Task: estimate the hybrid DFT (HSE06) result for In on Si's site next to interstitial Fe in diamond cubic Si [Fd-3m] (charge +1, spin 2, about Cs symmetry, nucleus: Si with 4 Si at 2.34 to 2.35 Å, 4.83 Å from the atom with the most spin).
Answer: spin density integrated over the atom's Voronoi cell 0.022 electrons, integrated s spin density inside the atomic PAW sphere 0.002 electrons, p-projected spin magnetization within the atom's PAW sphere 0.010 electrons and atomic d spin population ρ<sub>d</sub> (PAW sphere) 0.001 electrons